First-principles data

Within HSE06, a defect pair of a Hf-for-Al substitution and a Si-for-Al substitution (Hf_Al–Si_Al) in aluminum nitride (charge -1, spin 1/2, about Cs symmetry) is found to have a spin population summed over all Al atoms of 0.20 electrons, a spin population summed over all Hf atoms of 0.37 electrons, a spin population summed over all N atoms of 0.27 electrons and a spin population summed over all Si atoms of 0.16 electrons.